[rev-vdW-DF2] reaction Si(CH3)(N(C(CH3)(NCH3))(CH3))* → SiN(C(CH3)(NCH3))(CH3)* + CH3* on Ru(0001) (remark: this method missed its lab check): activation barrier from the adsorbed reactant = 1.29 eV
[transition-state theory on HSE06-D3(BJ)//r2SCAN+rVV10] a-Si3N4 with an areal density of 4.3 per nm² for NH2 and 4.3 per nm² for NH, reaction N-H* + Hf(NMe2)4 → N-Hf(NMe2)3* + HNMe2 (Hf(NMe2)4 = tetrakis(dimethylamido)hafnium) at a full inhibitor layer of acetic acid (bound by AcOH + NH2* → C2H3O2* + NH3; 4.3 per nm²), 1.16 nm² surface unit cell, gas-phase pressure of 10 Pa (remark: not checked against measurements; its edge-sharing tetrahedra may be unusually reactive; one patch of a glass that a learned potential made; the slab has a lower form; with estimated vibrations): log10 of the net rate per site in s⁻¹, ignoring competing reactions (150 °C) = -14.8, log10 of the net rate per site in s⁻¹, ignoring competing reactions (250 °C) = -13.2, log10 of the net rate per site in s⁻¹, ignoring competing reactions (350 °C) = -12.0
[HSE06 on r2SCAN geometries] amorphous In-Ga-Zn oxide (In:Ga:Zn = 5:1:6), Zn atom (bonded to 4 O; 3.40 Å from the defect) at interstitial H (charge -1; as H on metal; nearest metals Ga at 1.6 Å, Ga at 2.4 Å, Zn at 2.4 Å, Zn at 2.9 Å and In at 3.2 Å) (remark: such values missed their lab check; a learned potential made the glass; usually not the lowest form at this charge): quadrupole coupling C_Q of ⁶⁷Zn = 12.4 MHz
[RPBE on rescaled r2SCAN geometries] TiAl in P4/mmm, tetragonal, C interstitial defect, p(CH4) = p(H2) = 1 bar, assuming no compound formation (remark: not checked against measurements; run without spin, though r2SCAN would give the crystal moments; beyond the dilute limit, so only a formal value): log10 of the solubility in C atoms per host atom (100 °C) = -0.6, log10 of the solubility in C atoms per host atom (400 °C) = 1.8, log10 of the solubility in C atoms per host atom (800 °C) = 3.2
[HSE] interstitial H near the interface of SiO2 on Si0.5Ge0.5(001) strained to Si, 2.1 Å into the Si0.5Ge0.5 from interface 1, bonded to 2 Si at charge +1, bonded to 1 Si at charge -1 (remark: one site in one model): net spin moment (charge state +1) = 0.00 μB, length of the H atom's shortest bond, to Si (charge state +1) = 1.694 Å, intrinsic atomic orbital (IAO) charge of the H atom (charge state +1) = -0.19 e
[RPBE at r2SCAN's lattice] beta-Ga2O3, O interstitial, charge +1, at a 3-fold site of O, C1 symmetry, local vibrational mode: the only one, mainly a stretch of O-O (remark: its lab check passed, but had no case like this): harmonic wavenumber = 1094 cm-1
[scalar-relativistic MP2] single gas-phase pair of neutral La and Au atoms, lowest electronic state found, unrestricted calculation (remark: unlike r2SCAN's): net number of unpaired spins (2.2 Å apart) = 0.00, net number of unpaired spins (2.4 Å apart) = 0.00
[ωB97M-V/SMD//B3LYP-D4] the third transition state in the aqueous cleavage of the Ge-O bond of Ge(OH)3-OGeH3 (a cluster model of GeO2) by H2O2 (keeping its O-O bond), 3 further explicit waters, etchant at 1 mol/L, associative path; at this point: H transfer: Ge-O Wiberg bond order (bond to the leaving group) = 0.55, intrinsic atomic orbital charge on the central Ge = 1.71 e, intrinsic atomic orbital charge on the leaving O = -0.87 e
[r²SCAN] glassy InGaZnO4, In atom (bonded to 6 O; 3.84 Å from the defect) at an O vacancy holding one H (charge +1; as H on metal; the missing O was bonded to 1 In and 3 Ga; nearest metals Ga at 2.0 Å, Ga at 2.3 Å, Ga at 2.4 Å, In at 2.5 Å and Ga at 3.7 Å) (remark: not checked against measurements; a learned potential made the glass; without the cell's charged background, about 0.2 eV higher per unit of positive charge; with the core hole its sign may differ): initial-state In 1s binding-energy shift (relative to its element's mean in the defect-free film) = 0.57 eV, initial-state In 1s binding-energy shift (relative to the same atom without the defect) = 0.18 eV
[HSE06 on r2SCAN geometries] amorphous In-Ga-Zn-O (In:Ga:Zn = 1:3:6), H atom (of a hydroxyl; nearest O at 0.990 and 1.81 Å; its O has Zn at 1.92 Å (which has 3 O), Zn at 2.04 Å (5 O)) at an O vacancy holding two H (charge +2; as one H on metal and a hydroxyl; the missing O was bonded to 1 In, 1 Ga and 2 Zn; nearest metals Ga at 1.9 Å, Zn at 2.0 Å, Zn at 2.2 Å, In at 3.1 Å and Ga at 3.5 Å) (remark: such values missed their lab check, which had only other elements; a learned potential made the glass): quadrupole coupling C_Q of ²H = 0.224 MHz, field-gradient asymmetry η = 0.08
[HSE] Cl dopant at the O site of amorphous In-Ga-O with cation ratio In:Ga = 1:5, on a threefold-coordinated O site with Ga (1.87, 1.89 Å) and In (2.13 Å) neighbors in the pristine host (remark: a learned potential made the glass; not checked against measurements; one site in one model; includes a lasting rearrangement of the glass): transition level below conduction band (+1/-1) = -0.34 eV
[r2SCAN+rVV10] a free-standing (110) film of 5 cation layers cut from tetragonal (P42/nmc) HfO2, indexed on a 3.6 × 3.6 × 5.2 Å cell, bare, held to its symmetry (remark: not checked against measurements; keeps its phase only while its symmetry is held): surface stress along the cell's 5.04 Å edge (positive if tensile) = 4.31 N/m, surface stress perpendicular to the cell's 5.04 Å edge (positive if tensile) = 5.65 N/m, magnitude of the shear surface stress along the cell's 5.04 Å edge = 6.44 N/m